DFT results

Ce₅N₄F [#12]
functional: r²SCAN
plasma energy ħω_p: 3.02 eV
root mean square (RMS) electron velocity on the Fermi surface: 3.35 ×10⁵ m/s
ρ·λ: 22.1 ×10⁻¹⁶ Ω m²
lowest Drude plasma frequency: 2.31 eV
ωp,max: 3.37 eV
electrical resistivity times electron mean free path (ρ·λ) for transport along the best axis: 18.0 ×10⁻¹⁶ Ω m²

In₆IrSe₂S [#1]
functional: r2SCAN+rVV10
plasma energy ħω_p: 1.78 eV
root mean square (RMS) electron velocity on the Fermi surface: 3.57 ×10⁵ m/s
ρ·λ: 61.1 ×10⁻¹⁶ Ω m²
lowest Drude plasma frequency: 1.09 eV
ωp,max: 2.57 eV
electrical resistivity times electron mean free path (ρ·λ) for transport along the best axis: 33.3 ×10⁻¹⁶ Ω m²

Y₅Cu₂Bi [#140]
functional: r²SCAN
plasma energy ħω_p: 2.10 eV
root mean square (RMS) electron velocity on the Fermi surface: 2.10 ×10⁵ m/s
ρ·λ: 25.3 ×10⁻¹⁶ Ω m²
lowest Drude plasma frequency: 1.95 eV
ωp,max: 2.36 eV
electrical resistivity times electron mean free path (ρ·λ) for transport along the best axis: 21.2 ×10⁻¹⁶ Ω m²

Pt3Zn [C2/m]
functional: r²SCAN
plasma energy ħω_p: 5.81 eV
root mean square (RMS) electron velocity on the Fermi surface: 4.89 ×10⁵ m/s
ρ·λ: 8.05 ×10⁻¹⁶ Ω m²
lowest Drude plasma frequency: 4.62 eV
ωp,max: 7.31 eV
electrical resistivity times electron mean free path (ρ·λ) for transport along the best axis: 5.11 ×10⁻¹⁶ Ω m²